Computed values

When the initial uptake of tetrakis(dimethylamido)hafnium after the inhibitor 1,3-dimethylimidazol-2-ylidene (100 Pa; a full layer wherever it stays) on bare W(110) versus amorphous Si3N4 with 4.3 NH2 and 4.3 NH per nm² (precursor at 10 Pa) is calculated with transition-state theory on r2SCAN+rVV10 (no better than guessing on published processes) (remark: this method missed its lab check on sticking probabilities; first steps on ideal surfaces, not a film's selectivity; one patch of a glass that a learned potential made; the slab has a lower form; this approach missed its lab check on selectivity; uptake on W(110) is rough), the log10 uptake rate on W(110) minus log10 uptake rate on Si$_{3}$N$_{4}$ at 150 °C is -19.3, the log10 uptake rate on W(110) minus log10 uptake rate on Si$_{3}$N$_{4}$ at 250 °C is -16.0 and the log10 uptake rate on W(110) minus log10 uptake rate on Si$_{3}$N$_{4}$ at 350 °C is -13.5.